Calculated properties

formula  system  theory  remark  transition-state energy relative to that on the clean surface, both referenced to the gas phase [eV]
elementary step SiH(CH3)3* ⟶ Si(CH3)3* + H* on an Ir(111) surface precovered with hexafluoroacetylacetonate at 1.9 nm⁻²  1.61 nm² cell, hfac: hexafluoroacetylacetonate  r2SCAN+rVV10//rev-vdW-DF2  the same calculation in rev-vdW-DF2 missed its lab check on clean surfaces' barriers; the clean surface's value is doubtful; the clean surface's cell may differ in width; the top lies below the separated reactants or products  -0.77
CH3OH(ads) → CH2OH(ads) + H(ads) on acetylacetonate-covered Mo(110) (2.3 ligands/nm²)  1.75 nm² cell, acac: acetylacetonate  rev-vdW-DF2  this method missed its lab check on clean surfaces' barriers; the layer has a lower arrangement that the search missed; the barrier may be too high, as the path starts above the reactants' lowest state; the clean surface's cell may differ in width  0.41
CH3CH(CH3)OH* → CH3CH(CH2)OH* + H* on Ru(0001) with 3.1 nm⁻² of preadsorbed N,N'-dimethylacetamidinate  1.59 nm² cell, Me-amd: N,N'-dimethylacetamidinate  rev-vdW-DF2  this method missed its lab check on clean surfaces' barriers; the barrier may be too high, as the path starts above the reactants' lowest state; it binds differently on the clean surface; the clean surface's cell may differ in width  1.18
reaction chd* → cyclo[CH2CHCHCHCHCH]* + H* on Rh(111) precovered with 1.9 acac per nm²  1.57 nm² cell, acac: acetylacetonate, chd: 1,3-cyclohexadiene  r2SCAN+rVV10//rev-vdW-DF2  the same calculation in rev-vdW-DF2 missed its lab check on clean surfaces' barriers; the slab's lower magnetic state isn't used; the clean surface's cell may differ in width; the clean surface's value is doubtful  0.23
SiH2CH3–H bond-breaking step SiH3CH3* → SiH2CH3* + H* on Si-terminated t-MoSi2(112) with 4.0 PF3 nm⁻² preadsorbed  1.24 nm² of surface per periodic cell  r2SCAN+rVV10//rev-vdW-DF2  the same calculation in rev-vdW-DF2 missed its lab check on clean surfaces' barriers; the layer has a lower arrangement that the search missed; the surface itself rearranges; counts from the reactant's rearranged layer; the top may be too high, as its layer is in a higher form than the reactant's; the search may have missed a lower arrangement of the layer; only an estimate, as no saddle converged; it binds differently on the clean surface  0.26
reaction SiH3CH3* → SiH2CH3* + H* on Si-terminated MnP-type RhSi(011) (axes b < a < c) precovered with 4.4 PF3 per nm²  1.58 nm² of surface per periodic cell  r2SCAN+rVV10//rev-vdW-DF2  the same calculation in rev-vdW-DF2 missed its lab check on clean surfaces' barriers; it binds differently on the clean surface; the top lies below the separated reactants or products  0.13
Cl transfer to the surface (Nb(CH3)3Cl2* → Nb(CH3)3Cl* + Cl*) on the Si-terminated NbSi2(10-12) slab with a preadsorbed I layer of 5.2 atoms nm⁻²  1.53 nm² of surface per periodic cell  RPBE//rev-vdW-DF2  the surface itself rearranges; the layer rearranges into a higher form than its reference, and a lower one may exist; it binds differently on the clean surface  3.35
Ta(CH3)3Cl2_ad → Ta(CH3)2Cl2_ad + CH3_ad on Cl-precovered TaSi2(10-12) (Si-term., 7.9 Cl_ad/nm²)  1.53 nm² of surface per periodic cell  optB88-vdW//rev-vdW-DF2  the same calculation in rev-vdW-DF2 missed its lab check on clean surfaces' barriers; the surface itself rearranges; counts from the reactant's rearranged layer; the top may be too high, as its layer is in a higher form than the reactant's; may include a further rebuilding of the surface; DFT didn't follow the whole path; it binds differently on the clean surface  1.11
reaction TiCpCl3* → TiCl3* + (Cp)* on Si-terminated C54-TiSi2(111) precovered with 17.6 Ti per nm²  1.36 nm² of surface per periodic cell  RPBE//rev-vdW-DF2  DFT didn't follow the whole path; it binds differently on the clean surface  -3.83
SiH3N(CH3)2_ad → N(CH3)2_ad + SiH3_ad on I-precovered Mo3Si(110) (Si-term., 5.9 I_ad/nm²)  1.35 nm² of surface per periodic cell  RPBE//rev-vdW-DF2  the layer rearranges into a higher form than its reference, and a lower one may exist; it binds differently on the clean surface  3.24
reaction IrF2* + H* → IrF* + HF* on Si-terminated IrSi(011) (axes b < a < c) precovered with 10.2 F per nm²  1.57 nm² of surface per periodic cell  optB88-vdW//rev-vdW-DF2  the same calculation in rev-vdW-DF2 missed its lab check on clean surfaces' barriers; the layer has a lower arrangement that the search missed; the surface itself rearranges; the search may have missed a lower arrangement of the layer; may include a further rebuilding of the surface; the clean surface's value is doubtful  1.36
the reaction SiH3CH3* → CH3* + SiH3* on Si-terminated PtSi(011) (axes b < a < c) precovered with 5.1 F per nm²  1.58 nm² cell  rev-vdW-DF2  this method missed its lab check on clean surfaces' barriers; it binds differently on the clean surface  0.77
reaction Ti(N(CH3)2)2Cl2* → Ti(CH3NCH2)(N(CH3)2)Cl2* + H* on Al-terminated Al3Ti(110) precovered with 17.1 Al per nm²  1.4 nm² of surface per periodic cell  optB88-vdW//rev-vdW-DF2  the same calculation in rev-vdW-DF2 missed its lab check on clean surfaces' barriers; it binds differently on the clean surface  0.87
SiHCl3* → SiHCl2* + Cl* reaction on dmap-precovered (1.9 dmap/nm²) NiSi(111) with Ni/Si termination  1.54 nm² cell, dmap: 1-dimethylamino-2-propoxide  optB88-vdW//rev-vdW-DF2  the same calculation in rev-vdW-DF2 missed its lab check on clean surfaces' barriers; the layer has a lower arrangement that the search missed; the clean surface was searched harder than the layer; the saddle is mainly another motion than the bond's breaking; the clean surface's cell may differ in width  -0.40
Ta(CH3)3Cl* → Ta(CH3)2Cl* + CH3* step on Al-terminated Al3Ta(110) already holding 2.9 C2H5* per nm²  1.4 nm² of surface per periodic cell  RPBE//rev-vdW-DF2  the saddle has no imaginary mode on a rigid slab; the clean surface was searched harder than the layer  1.07